{"compound": "amorphous InGaZnO4 (a-InGaZnO4)", "system": "In atom (bonded to 5 O; to 6 O without the defect; 3.43 Å from the defect) (the lower in shift of 2 such) at interstitial H (charge -1; as a hydroxyl; nearest metals Zn at 2.4 Å, Zn at 2.4 Å, Zn at 2.4 Å, Zn at 2.9 Å and Zn at 3.0 Å)", "method": "DFT-r2SCAN", "remark": "not checked against measurements; a learned potential made the glass; metals trap two of the electrons, and in HSE06 such forms are almost never as stable as charge +1; includes a lasting rearrangement of the glass; without the cell's charged background, about 0.2 eV higher per unit of positive charge; with the core hole its sign may differ", "initial-state contribution to the In 1s binding energy shift from the average over In atoms in the defect-free film [eV]": 0.00, "ΔE_B(In 1s, initial state) with respect to the same site in the defect-free cell [eV]": 0.32}
{"compound": "amorphous In-Ga-Zn-O (In:Ga:Zn = 4:2:3)", "system": "In atom (bonded to 5 O and 1 H; to 6 O without the defect; 2.26 Å from the defect) at an O vacancy holding one H (charge +1; as H on metal; the missing O was bonded to 3 In and 1 Zn; nearest metals In at 2.1 Å, In at 2.3 Å, Zn at 2.3 Å, In at 2.4 Å and Zn at 3.2 Å)", "method": "DFT-r2SCAN", "remark": "not checked against measurements; a learned potential made the glass; without the cell's charged background, about 0.2 eV higher per unit of positive charge; with the core hole its sign may differ", "initial-state contribution to the In 1s binding energy shift from the average over In atoms in the defect-free film [eV]": 0.15, "ΔE_B(In 1s, initial state) with respect to the same site in the defect-free cell [eV]": 0.47}